Computed values

| Formula | Symmetry | Method | Unit-cell parameter a [Å] | c [Å] |
|---|---|---|---|---|
| rhombohedral In4NPAs2 | #160 | DFT (r2SCAN) | 4.090 | 40.39 |